DFT results

Compound, Space group, System, Method, Remark, Result
LaRhAs, I41md, -2.25% biaxial strain in the (001) plane, PET-OMat-S (machine-learned potential), without LO-TO splitting, maximum zone-center phonon frequency (no LO-TO splitting) 225 cm^-1
tetragonal CsMg4Sb3, No. 123, -, vdW-DF3-opt1, -, formation enthalpy -0.55 eV per atom